Calculated properties

| formula | system | functional | remark | isotropic hyperfine constant A_iso of ²³Na [MHz] | anisotropic ²³Na hyperfine constant b (A∥ = a + 2b) [MHz] |
|---|---|---|---|---|---|
| magnesium monoxide | pair made of a Li-on-Mg substitution and a Na-on-Mg substitution (Li_Mg–Na_Mg), charge -1, spin 1/2, about Cs symmetry, nucleus: Na with 6 O at 2.20 to 2.26 Å, part of the defect, 2.26 Å from the atom with the most spin | HSE06 | HSE06, which gave the structure, may spread the hole too far; the isotropic part lacks core polarization | -7.53 | 2.53 |
| aluminium nitride | Na-on-Al substitution (Na_Al), charge 0, spin 1, about Cs symmetry, nucleus: Na with 4 N at 2.15 to 2.21 Å, part of the defect, 2.21 Å from the atom with the most spin | PBEsol on HSE06 geometries | the isotropic part lacks core polarization | -15.5 | -5.56 |